Simulation summary

Xe (Fm3̄m, #225) was studied in rVV10 (remark: doubtful), where its hole mass (harmonic mean over directions) equals 1.137 m_e.
Within rMS-RPBEl, C₁₀H₆B₂F₄N₄ (C2/m, #12) (2 GPa) (remark: doubtful) is found to have a hole mass (harmonic mean over directions) of 2.632 m_e.
Within revTPSS, Y₂TeO₆ (I4̄2m, #121) (remark: doubtful) is found to have a hole mass (harmonic mean over directions) of 1.681 m_e.
Within r2SCAN meta-GGA, Cd₃S₂Se (R3m, #160) is found to have a hole mass (harmonic mean over directions) of 0.353 m_e.
Within rVV10, C₄H₁₀Cl₂N₁₀Zn (C2/c, #15) ((001) biaxial strain, ε_∥ = +3.6%, ε_⊥ = 0) (remark: doubtful) is found to have a hole mass (harmonic mean over directions) of 8.809 m_e.
CsLuCdS₃ (Cmcm, #63) was studied in r2SCAN meta-GGA, where its hole mass (harmonic mean over directions) equals 0.763 m_e.
Within r²SCAN+D4, delafossite LaCuO₂ ((101̄0) biaxial strain, ε_∥ = +1.6%, ε_⊥ = 0) (remark: doubtful) is found to have a hole mass (harmonic mean over directions) of 2.105 m_e.
ordered HfS₁.₅Se₀.₅ (Cm, #8) was studied in rVV10, where its hole mass (harmonic mean over directions) equals 0.668 m_e.
Within r2SCAN meta-GGA, YTaN₂O (P4mm, #99) (10 GPa) is found to have a hole mass (harmonic mean over directions) of 0.441 m_e, a shear modulus (Hill average) of 73.34 GPa, a Young's modulus (Hill average) of 196.3 GPa, an elastic constant C11 of 352.8 GPa and an elastic constant C12 of 159.8 GPa.
Within MN15-L, SiCl₄ (I4̄3m, #217) (1.5 GPa) is found to have a hole mass (harmonic mean over directions) of 1.716 m_e.
Within DFT (PBEsol), fergusonite LuNbO4 (C2/c) is found to have a hole mass (harmonic mean over directions) of 1.755 m_e.
C₄H₁₀N₂O₄ (P2₁2₁2₁, #19) ((001) biaxial strain, ε_∥ = -1.5%, ε_⊥ = 0) was studied in rVV10, where its hole mass (harmonic mean over directions) equals 4.369 m_e, its energy relative to the unstrained cell equals 0.863 meV/atom and its mean in-plane stress, positive in tension equals -1.214 GPa.
SrGeSe₂ (Pmc2₁, #26) was studied in DFT (PBEsol) (remark: doubtful), where its hole mass (harmonic mean over directions) equals 0.311 m_e.
Within DFT-LDA, BaPb₂Te₃ (P3̄m1, #164) ((0001) in-plane biaxial strain of +0.5%) is found to have a hole mass (harmonic mean over directions) of 0.311 m_e and a median energy of the optical transitions of 2.702 eV.
C₁₂H₁₂N₂Te₂ (P1̄, #2) (ε = +2.4% along [001], all other strain components zero) was studied in rVV10, where its hole mass (harmonic mean over directions) equals 1.171 m_e, its energy relative to the unstrained cell equals 0.379 meV/atom and its uniaxial stress, positive in tension equals 0.417 GPa.
KBi₂NbSe₆ (C2/m, #12) was studied in r2SCAN meta-GGA, where its hole mass (harmonic mean over directions) equals 0.625 m_e.